DFT results

compound  space group  system  theory  remark  result
AgCu2Al  P4mm  (110) surface, 10.9 Å film  r2SCAN  -  density of electronic states g(E) within roughly 0.2 eV on either side of the Fermi level 0.329 states/eV per atom
AlGaPtSc  -  film, in (110) orientation,, thickness ≈ 12 Å, indices referred to the ordered cell  HSE06  -  density of electronic states g(E) within roughly 0.2 eV on either side of the Fermi level 0.392 states/eV per atom
tetragonal AsLa$_2$Te(110)  P4/mmm  15.6-Å-thick slab  PBEsol  doubtful  density of electronic states g(E) within roughly 0.2 eV on either side of the Fermi level 0.439 states/eV per atom
orthorhombic Pt$_2$Ru$_5$(010)  Immm  3.8-Å-thick slab  HSE06  -  density of electronic states g(E) within roughly 0.2 eV on either side of the Fermi level 0.942 states/eV per atom
monoclinic Ir$_3$Se$_2$Te$_4$  C2/m  -  PBEsol  -  density of electronic states g(E) within roughly 0.2 eV on either side of the Fermi level 0.177 states/eV per atom
tetragonal CeCuOTe(100)  P4/nmm  4.0-Å-thick slab  PBEsol  doubtful  density of electronic states g(E) within roughly 0.2 eV on either side of the Fermi level 2.030 states/eV per atom
cubic Hf$_2$RhRu(110)  Fm$\bar{3}$m  9.1-Å-thick slab  LDA  -  density of electronic states g(E) within roughly 0.2 eV on either side of the Fermi level 0.572 states/eV per atom
monoclinic Co$_2$Ge$_2$La$_2$N(010)  C2/m  9.8-Å-thick slab  r2SCAN  -  density of electronic states g(E) within roughly 0.2 eV on either side of the Fermi level 0.812 states/eV per atom
trigonal CoNi$_3$Pt$_2$(11$\bar{2}$0)  P3m1  7.9-Å-thick slab  r2SCAN  -  density of electronic states g(E) within roughly 0.2 eV on either side of the Fermi level 0.879 states/eV per atom; near-E$_F$ spin polarization -59.91 %; highest spin magnetic moment among all atomic sites 2.153 Bohr magnetons
tetragonal Nb$_5$Pd$_2$(100)  I4/mmm  8.2-Å-thick slab  HSE06  -  density of electronic states g(E) within roughly 0.2 eV on either side of the Fermi level 0.768 states/eV per atom
Al$_2$Rh$_3$W  -  film, in (101) orientation,, t$_{film}$ ≈ 11 Å, surface ∥ parent {301}_tet, Ti replacing the outermost Al  r2SCAN  -  density of electronic states g(E) within roughly 0.2 eV on either side of the Fermi level 0.508 states/eV per atom
Ti4RhAg  P4/mmm  (110) surface, 8.5 Å film  r2SCAN  -  density of electronic states g(E) within roughly 0.2 eV on either side of the Fermi level 1.103 states/eV per atom
rhombohedral HfN$_2$Sc(11$\bar{2}$0)  R$\bar{3}$m  7.9-Å-thick slab  PBEsol  -  density of electronic states g(E) within roughly 0.2 eV on either side of the Fermi level 0.381 states/eV per atom
AlFeHfRh  -  film, in (110) orientation,, thickness ≈ 9 Å, In substituted for the outermost Al  r2SCAN  -  density of electronic states g(E) within roughly 0.2 eV on either side of the Fermi level 0.400 states/eV per atom; near-E$_F$ spin polarization -17.51 %; highest spin magnetic moment among all atomic sites 2.199 Bohr magnetons
rhombohedral SSc$_4$(10$\bar{1}$1)  R$\bar{3}$m  8.8-Å-thick slab  HSE06  doubtful: the cells may differ in a second way, such as a distortion that only some of them made, so their differences needn't come from the stated change  density of electronic states g(E) within roughly 0.2 eV on either side of the Fermi level 0.828 states/eV per atom
orthorhombic Ir$_5$Ti(010)  Cmmm  11.6-Å-thick slab  r2SCAN+SOC  -  density of electronic states g(E) within roughly 0.2 eV on either side of the Fermi level 0.914 states/eV per atom